Computed values

formula, symmetry, case, observed, functional, E_vac − EF [eV]
hcp Zn, P63/mmc, "(0001) surface, 14.8 Å film", "work function = 4.26 eV ((0001) face, photoelectric)", DFT (PBE), 4.1
α-VSr2O4(0 0 1) surface, -, d_slab = 18.8 Å, -, DFT (PBE), 1.8
C54 TiGe2, Fddd, "(100) surface, 3.8 Å film", -, optB88-vdW, 4.2
cubic PdFeMnSi(1 1 0) surface, F-43m, d_slab = 4.1 Å, -, DFT (r2SCAN), 4.3